## Mg3TiO8B2 (Pmc21, No. 26)
r2SCAN shifted to the HSE06 gap results
long-wavelength refractive index: 1.81
high-frequency relative permittivity: 3.27
n at 589 nm: 1.84
Δn (long-wavelength limit): 0.079
birefringence Δn at 589 nm: 0.094
Abbe number: 33
experiment: Mg3TiO8B2 (warwickite, Pnma): refractive index = 1.806 (at 589 nm, least principal value)

## lanthanum osmium oxide La3OsO7 (Cmcm, No. 63)
r2SCAN shifted to the HSE06 gap results
long-wavelength refractive index: 2.23
high-frequency relative permittivity: 4.97
n at 589 nm: 2.37
Δn (long-wavelength limit): 0.126
birefringence Δn at 589 nm: 0.263
photon energy at which the direct absorption coefficient reaches 1 μm⁻¹: 2.57 eV

## SnNa2TeS4 (I-4, No. 82)
r2SCAN+rVV10 shifted to the HSE06 gap results
long-wavelength refractive index: 2.58
high-frequency relative permittivity: 6.68
n at 589 nm: 2.87
Δn (long-wavelength limit): 0.512
birefringence Δn at 589 nm: 0.697
photon energy at which the direct absorption coefficient reaches 1 μm⁻¹: 2.66 eV

## samarium cobalt hydride SmCoH6 (R-3m, No. 166)
r2SCAN shifted to the HSE06 gap results
long-wavelength refractive index: 2.44
high-frequency relative permittivity: 5.97
n at 589 nm: 2.56
Δn (long-wavelength limit): 0.061
birefringence Δn at 589 nm: 0.077
Abbe number: 16